α-cristobalite SiO2(101) surface with 4.9 single silanol groups per nm², band of the O-H stretch of weakly hydrogen-bonded OH bonded to Si (the highest in wavenumber of 3 such; one mode per cell) at the reacting site after the step Hf-O-H* + TiCl4 → Hf-O-TiCl3* + HCl (earlier: HfCl4 binds at O-H and loses Cl as HCl, then H2O replaces the grafted group's Cl with OH, releasing HCl (three times)), 1.6 nm² surface cell; r2SCAN+rVV10 (remark: such values missed their lab check in r2SCAN+rVV10; the product may have lower forms); harmonic vibrational wavenumber ν̃ 3779 1/cm; harmonic frequency of the deuterated isotopologue (D replacing H) 2753 1/cm
InGaZnO4 (space group P2/m), W on In's site next to interstitial F, with its cations ordered, on the In site with 6 O neighbours at a mean 2.19 Å, net spin 0 μB at charge +2 and 1 μB at charge +1, in a metastable form at charge +1; HISS (remark: such values missed their lab check); vertical emission energy for radiative electron capture at charge state +2 0.10 eV; vertical absorption energy for exciting an electron from the defect at charge +1 to the conduction band 2.46 eV; vertical emission energy for radiative hole capture at charge state +1 1.58 eV; vertical photoionization energy for hole emission from charge state +2 3.95 eV
missing Si atom near the interface of SiO2 with Si(001) (model 3), 2.1 Å inside the Si as measured from interface 1, site with 4 bonds to Si, EF = 0 (VBM of Si), relative to elemental Si; HSE06 hybrid DFT (remark: one site in one model; the defect moves or rebonds away from this site; its rebonding leaves an atom further out short of a bond; not checked against measurements); formation energy of the defect with charge q = -2 4.22 eV
indium phosphide (InP), bismuth substituting for indium (Bi_In), M_tot = 0 μ_B at q = +2, M_tot = 1 μ_B at q = +1; HISS + one-dimensional multiphonon theory with HSE06 coupling (remark: from an extrapolated curve; other routes probably dominate; such values missed their lab check badly, and real capture can be far faster); direct multiphonon-emission cross section for conduction-band electron capture at 300 K, q = +2 2.9e-23 cm²
α-PbO2-type TiO2 with 1 In and 1 Ta both substituting for Ti per 16 formula units, stress-free, lowest-energy arrangement identified; DFT (PBEsol) (remark: the same calculation in r2SCAN+rVV10 missed its lab check; the rutile cell can't hold a distortion that may lower it; these methods wrongly put other TiO2 phases below rutile; the α-PbO2-type cell's phonons weren't tested); total energy with respect to the rutile phase -29.9 meV per formula unit
amorphous In-Ga oxide (In:Ga = 1:5), O atom (bonded to 3 Ga; 2.82 Å from the defect) at an O vacancy (charge 0; the missing O was bonded to 3 Ga; nearest metals Ga at 1.4 Å, Ga at 1.7 Å, Ga at 2.8 Å, Ga at 3.1 Å and Ga at 3.3 Å); LAK on r2SCAN geometries (remark: such values missed their lab check; a learned potential made the glass; includes a lasting rearrangement of the glass); nuclear quadrupole coupling constant C_Q of ¹⁷O 4.54 MHz
elementary step SiF2N(CH3)2* → N(CH3)2* + SiF2* on Ti5Si3(0001) with mixed Si/Ti termination; harmonic transition-state theory on r2SCAN+rVV10//rev-vdW-DF2 (remark: the same calculation in rev-vdW-DF2 missed its lab check on barriers; run without spin, with rev-vdW-DF2's change with spin added; the program warned about an electronic state; the barrier may be too low, as DFT didn't follow the whole path); log10(k1/s⁻¹), forward step, T = 200 °C -1.7; log10(k1/s⁻¹), forward step, T = 300 °C 0.9; log10(k1/s⁻¹), forward step, T = 400 °C 2.7; log10 of the reverse reaction rate per site in s⁻¹ at unit coverages and 300 °C 0.8
titanium nitride (Ti2N) (space group P42/mnm), iodine diffusing interstitially, along [001], the fastest diffusion direction; r2SCAN+rVV10 + harmonic transition-state theory on rescaled r2SCAN geometries and vibrations (remark: not checked against measurements; the lowest interstitial has a host atom off its site, which may take a high barrier to reach; in the undisturbed crystal it would dissolve less, bind to vacancies more strongly and perhaps move faster; the small cell strains the interstitial, raising its energy; the small cell strains the saddle, raising its energy; one saddle of the network is mostly a move of host atoms, with an assumed prefactor; most of the impurity would be trapped at vacancies, so a measured diffusivity would be lower; reaching this path from the most stable site may cost more); log10 of the diffusion coefficient in m²/s at 100 °C -14.9; log10 of the diffusion coefficient in m²/s at 400 °C -11.7; log10 of the diffusion coefficient in m²/s at 800 °C -10.2; diffusion Ea (local Arrhenius slope, 400 °C) 0.53 eV; common logarithm of the diffusion frequency factor D₀ in m²/s at 400 °C -7.7
InN(0001)-(2×2) with N_ad atoms on an otherwise H-covered surface, reaction C2H5* + H* → C2H6(g) (recombinative desorption) at an adatom and the nearest rest atom (N-C2H5 and In-H), 1.30 nm² supercell; rev-vdW-DF2//r2SCAN+rVV10 (remark: not checked against measurements); surface reaction energy excluding product desorption 1.32 eV
niobium nitride (NbN) (space group P-6m2), zinc interstitial (Zn_i); r2SCAN meta-GGA (remark: not checked against measurements); E_sol(Zn) vs. bulk Zn 8.24 eV
gas-phase dissociative ionization e⁻ + MgCp(OSiMe3) → MgCp⁺ + OSiMe3 + 2 e⁻; ωB97M-V//ωB97X-D3(BJ) (remark: not checked against measurements); thermodynamic energy threshold E_thr at 0 K 11.49 eV
hydroxylated (001) face of anatase-phase TiO2 bearing 4.7 terminal OH groups per square nanometer, O atom (in CHO2; bonded to C, and to Ti of the surface; one of 2 alike) of the adsorbed product of the step OH* + HCOOH → O2CH* + H2O, coverage = 0.78/nm2; r2SCAN on r2SCAN+rVV10 geometries (remark: the real surface's full reconstruction is left out; the product may have lower forms); ground-state q_Bader(O) -1.22 e; final-state Bader charge of O, including the core-hole charge -0.71 e; increase in the adsorbate's Bader electron population with the core hole (an overestimate of the charge transfer) 0.25; range of initial-state O 1s core-level shifts among like atoms (max − min) 0.05 eV
hydroxylated α-Al2O3(1-102) (4.1 terminal OH/nm², 4.1 bridging OH/nm²), band of the antisymmetric deformation of CH3 bonded to Si (6 modes per cell) at the reacting site after the step O-H* + SiMe3(NMe2) → O-SiMe3* + HNMe2, 1.2 nm² surface cell; r2SCAN+rVV10 (remark: not checked against measurements; the product may have lower forms); IR intensity per cell with the field normal to the surface 6.2 km/mol
the reaction MoO2(acac)2* → MoO2(CH3C(O)CC(CH3)O)(acac)* + H* on Mo(110) precovered with 9.1 NH per nm², 1.75 nm² cell, acac: acetylacetonate; RPBE//rev-vdW-DF2 (remark: the layer rearranges into a higher form than its reference, and a lower one may exist; the layer has a lower arrangement that the search missed); reaction barrier measured from the adsorbed reactant 0.89 eV
antipolar orthorhombic (Pbca) ZrO2 with Sr on 6.25% of the cation sites and compensating vacancies on 3.12% of the O sites, clamped to the polar phase's (001) plane at +2% biaxial strain, in its own lowest orientation, one quasi-random Zr30Sr2O62 cell; DFT-LDA (remark: not checked against measurements); ΔE relative to the polar Pca2_1 film -28.6 meV per formula unit
SiH3CH3(ads) on C54-TiSi2(111) (Si-term., 5.9 I/nm² preadsorbed), supercell area of 1.36 nm²; rev-vdW-DF2 (remark: this method missed its lab check on clean surfaces; the layer has a lower arrangement that the search missed); surface binding energy of the adsorbate, Eb (negative if bound) -0.34 eV
SiH3 adsorbed on Si-terminated PtSi(011) (axes b < a < c) with 6.3 Cl per nm² adsorbed beforehand, supercell area of 1.58 nm²; rev-vdW-DF2 (remark: this method missed its lab check on clean surfaces; the surface itself rearranges); formation energy (reference species: SiH4(g), H2(g)) -0.28 eV; adsorption energy penalty vs. the clean surface (positive = weaker binding) 0.61 eV
titanium ruthenium phosphide (TiRuP) (space group P-62m); r2SCAN+SOC + Boltzmann transport (remark: the same calculation in r2SCAN missed its lab check; the lattice has imaginary phonons at 295 K in one or more functionals; the mean free path is too short for Boltzmann transport to be reliable); phonon-limited electrical resistivity along a at 373 K 1280 uOhm cm; electron-phonon resistivity at 373 K along [001] 305 uOhm cm; direction-averaged phonon-limited resistivity at 373 K 620 uOhm cm
magnesium oxide (MgO), rhenium substituting for magnesium (Re_Mg), M_tot = 2 μ_B at q = +1, M_tot = 1 μ_B at q = 0; DD-r2SCAN (remark: such values missed their lab check); emission bandwidth at 0 K for hole capture by a center of charge 0 0.76 eV
clean (110)-oriented In0.5Ga0.5As surface, surface As atom (bonded to H, 2 Ga and In; 0.6 Å below the adsorbate-free surface's top heavy atom) beside reacted HBr (split into Br (on In) and H (on As)), coverage = 0.69/nm2; r2SCAN ΔSCF on r2SCAN+rVV10 geometries (remark: its lab check passed, but had no case like this; the alloy is an ordered stand-in; its calibration, in a metal, may not carry over; other products may be lower); As 3d5/2 core-level binding energy (CLBE, from the surface's pre-adsorption vacuum level, aligned to one measured peak) 46.21 eV
Ta2C (space group P-3m1), Zr on Ta's site; optB86b-vdW on r2SCAN geometries (remark: not checked against measurements); solution energy of Zr relative to bulk Zr and bulk Ta 0.19 eV
trisilylamine adsorbed on Ge(100)-(2×1), with one OH and one H on each dimer, and every OH on the same side of the row, undissociated, 0.78 molecules/nm²; RPBE-D3//r2SCAN+rVV10 (remark: not checked against measurements; at best metastable, as a reacted form is lower in r2SCAN+rVV10); adsorption energy, negative when adsorption is favourable -0.51 eV
Os3(CO)10ClH(cr), 2 formula units per primitive cell of the P-1 molecular crystal; PBE0-D4//rev-vdW-DF2 (remark: the same calculation in rev-vdW-DF2 missed its lab check on differences between like compounds); vibrationless sublimation energy Δ_subE at 0 K 112.5 kJ mol⁻¹; Δ_subH at 298 K 107.9 kJ mol⁻¹; D4 dispersion correction to the static sublimation energy 128.8 kJ mol⁻¹
Hf_Si near the o-Hf0.5Zr0.5O2(100)/a-SiO2 interface, d = 2.1 Å from interface 2 into a-SiO2, local coordination 4 × O; HSE06 hybrid DFT (remark: one site in one model; a metastable level; includes a wider rearrangement of the stack; not converged with the cell's size; this method missed its lab check); ε(+1/0) − E_VBM (orthorhombic Hf0.5Zr0.5O2) 1.68 eV; adiabatic (+1/0) trap level below the orthorhombic Hf0.5Zr0.5O2 conduction band 3.89 eV; (+1/0) charge transition level above the a-SiO2 VBM 2.18 eV; (+1/0) charge transition level below the CBM of amorphous SiO2 5.29 eV
zirconium nitride (ZrN) (space group Fm-3m), freestanding 3.04-nm-thick (111)-oriented thin film, atomic layers: 23, termination: Zr on both faces; RPBE on rescaled r2SCAN geometries (remark: functionals differ widely on its moments; another spin state competes); highest atom-resolved magnetic moment 0.30 μB; min. on-site moment μ_min (negative if antiparallel to μ_max) -0.30 μB; Σμ_i over all atoms in the 23-atom cell 0.00 μB
second intermediate in the aqueous cleavage of the Si-C bond of SiF3-CH2Si(OH)3 (a cluster model of SiC or SiCO) by HF2⁻, 3 further explicit waters, etchant at 1 mol/L, associative path; at this point: adduct; B3LYP-D4/C-PCM; Si–C distance to the leaving group 1.942 angstrom
N2O(ads) → NO(ads) + N(ads) on Ru(0001) at a CH2CHCH2 precoverage of 2.9 nm⁻², supercell area of 1.02 nm²; optB88-vdW//rev-vdW-DF2 (remark: not checked against measurements); surface reaction energy ΔE, each adsorbate in its own cell -1.97 eV
GaN(10-10), clean surface, band of the symmetric Mo-N stretch of N bonded to three Ga and Mo (mixed with the Ga-N stretch of N bonded to three Ga and Mo; one mode per cell) at the reacting site after the step MoO2Cl2 → MoO2Cl* + Cl*, 1.0 nm² surface cell; DFT (PBEsol) (remark: the product may have lower forms); harmonic vibrational wavenumber ν̃ 676 1/cm
4H-SiC, arsenic substituting for silicon paired with phosphorus substituting for silicon (As_Si–P_Si), lowest formation energy configuration for each q; r2SCAN meta-GGA (remark: the pair may not be bound; not checked against measurements); relaxation volume of the defect with charge +2, electron chemical potential at the VBM -0.1 Å³; relaxation volume at charge +2, Fermi level at the bottom of the conduction band 0.6 Å³; rate of change of the formation energy with equibiaxial tensile strain in (001), charge +2, Fermi level at the top of the valence band -64 meV/%; strain derivative of the defect formation energy for uniaxial stress along [100] (tensile strain positive), charge state +2, EF at the VBM, minimum over defect orientations -27 meV/%; maximum strain derivative of the defect formation energy over orientations, uniaxial tension along [100], charge state +2, Fermi level at the VBM -24 meV/%
β-Ga2O3 (space group C2/m), calcium substituting for gallium paired with chlorine substituting for oxygen (Ca_Ga–Cl_O), lowest formation energy configuration for each q; HSEsol (remark: not checked against measurements); charge-state transition level (+/0) referenced to the VBM 0.40 eV; pressure coefficient of the (+1/0) charge transition level with respect to the valence band edge -8 meV/GPa; ∂(E_CBM − ε(+1/0))/∂P 53 meV/GPa
gas-phase dissociative electron attachment e⁻ + Co(CO)(NO)(thf) → Co(CO)(thf)⁻ (as loosely held pieces) + NO, thf: tetrahydrofuran; ωB97M-V//ωB97X-D3(BJ) (remark: not checked against measurements; the double hybrid and the other functionals disagree; spin-contaminated); thermodynamic energy threshold E_thr at 0 K 2.03 eV
P21/c-phase HfO2 doped with strontium (3.12% of cations), with oxygen vacancies on 1.56% of oxygen sites for charge compensation and on another 1.56% without compensation, stress-free, Hf31SrO62 SQS supercell, one configuration; DFT-LDA (remark: not checked against measurements); energy relative to the polar orthorhombic Pca2_1 phase -31.1 meV per formula unit